First-principles data

WMnFeAl [F-43m] was studied in HSE06, where its VRH shear modulus G equals 187.5 GPa, its Hill-averaged Young's modulus equals 458.1 GPa, its C<sub>11</sub> equals 510.2 GPa, its C<sub>12</sub> equals 156.4 GPa, its C<sub>44</sub> equals 194.9 GPa and its Poisson's ratio (Hill) equals 0.222.
gamma-dinickel orthosilicate was studied in rigid-ion Morse (force field), where its minimum optical phonon frequency ω<sub>min</sub> at the Γ point (imaginary modes negative) equals 161.3 cm-1.
Within SCAN, KScSe2 [P-3m1] is found to have a calculated smallest direct gap of 2.216 eV.
BaPb<sub>2</sub>Te<sub>3</sub> [P-3m1] was studied in PBEsol (remark: doubtful), where its orientationally averaged electronic relative permittivity ε<sub>r</sub>,∞ equals 13.81 and its static refractive index n(0) averaged over directions equals 3.716.
Sc<sub>4</sub>Zn<sub>3</sub>Ga [R-3m] was studied in PET-MAD-S 1.6 (machine-learned potential), where its C<sub>44</sub> equals 35.82 GPa, its Poisson's ratio (Hill) equals 0.259, its longitudinal wave velocity of the polycrystalline aggregate equals 5.085 km s⁻¹, its speed of sound (shear waves, polycrystal) equals 2.900 km s⁻¹ and its Θ<sub>D</sub> (elastic) equals 362.4 K.
Within MACE-MPA-0 (machine-learned potential), LiScPb<sub>2</sub>O<sub>6</sub> [R3] is found to have a heat of formation of -1.81 eV/atom.
Sc<sub>2</sub>SiGeO<sub>7</sub> [Cm] ((001) in-plane biaxial strain of -1.5%) was studied in PET-OMat-S (machine-learned potential), where its strain energy E<sub>s</sub> equals 3.176 meV/atom and its direction-averaged in-plane stress σ<sub>ip</sub> (positive for tension) equals -2.742 GPa.
Within PBEsol, SrCa<sub>3</sub>Se<sub>8</sub> [P2] is found to have a directionally averaged hole effective mass (harmonic mean) of 0.703 m_0, a VRH shear modulus G of 20.09 GPa, a Hill-averaged Young's modulus of 52.44 GPa, an ω<sub>max</sub>(Γ) of the simulation cell of 233.3 cm-1, an enthalpy of mixing ΔH<sub>mix</sub> from the C2/c end members SrSe<sub>2</sub> and CaSe<sub>2</sub> of 3.332 meV/atom and a Poisson's ratio (Hill) of 0.305.